Computed values

At the HISS level, F on O's site in amorphous Ga2O3 (at an O site originally bonded to Ga at 1.90 Å, Ga at 1.90 Å, Ga at 1.98 Å, Fermi level at the conduction band minimum, against ½F2 and ½O2) (remark: a learned potential made the glass; not checked against measurements; one site in one model) shows a defect formation energy E^f[X^q] for q = +1 of 0.84 eV and a defect formation energy E^f[X^q] for q = -1 of 0.17 eV. According to HISS, substitutional Hf on an In site with added H near the amorphous Al2O3/amorphous In3GaZn2O8 interface (2.4 Å into the amorphous In3GaZn2O8 from interface 1) (remark: one site in one model; shallow levels aren't counted) has a charge state stable throughout the band gap of amorphous In3GaZn2O8 of 2 e. At the HSE06-D3(BJ)//r2SCAN+rVV10 level, the reaction O-H* + Hf(NMe2)4 → O-Hf(NMe2)3* + HNMe2 (Hf(NMe2)4 = tetrakis(dimethylamido)hafnium) at a full inhibitor layer of 1,2,4-triazole (bound by triazole + OH* → C2H2N3* + H2O; 3.4 per nm²), less one molecule per cell, on OH-terminated amorphous SiO2 (4.1 OH nm⁻²) (1.45 nm² cell) (remark: not checked against measurements; one patch of a glass that a learned potential made; the slab has a lower form) shows a final-state energy with products adsorbed, relative to reactants at infinite separation of -1.49 eV and a reaction energy from the separated reactants to the separated products of -1.25 eV. According to r2SCAN-D4//PBE0-D3(BJ), the gas-phase reaction Bi(NEt2)3 → BiH(NEt2)2 + EtN=CHMe (remark: not checked against measurements) has a heat of reaction at 298 K (ΔH, negative if exothermic) of 77.3 kJ mol⁻¹.